First-principles data

Crystal & System & Method & E$_{strain}$ [meV/atom] & Average in-plane stress (σ$_{xx}$ + σ$_{yy}$)/2 (tensile > 0) [GPa] \\
\hline
B2 IrAl & ε$_{biax}$ = -1% in the (001) plane & PET-OMat-S (machine-learned potential) & 2.347 & -2.620 \\